DFT results

DFT (r2SCAN) predicts that Al2Ge2O7 (No. 12) has a bulk modulus of 186 GPa.
DFT (r2SCAN) gives Cr4Ir5Zn (No. 123) a bulk modulus of 228 GPa.
r2SCAN+rVV10 gives CuVP2S6 (P1) a bulk modulus of 36 GPa.
r2SCAN+rVV10 gives AuInLa2Te5 (No. 36) a bulk modulus of 49 GPa.
r2SCAN+U predicts that Mg2MoO6W (No. 1) has a bulk modulus of 184 GPa.
r2SCAN+rVV10 gives AgAlCd2Te4 (No. 121) a bulk modulus of 46 GPa.
DFT (r2SCAN) gives Co4Hf3Zr (No. 166) a bulk modulus of 147 GPa.
DFT (r2SCAN) predicts that AlCuGaMg3Y3 (No. 174) has a bulk modulus of 63 GPa.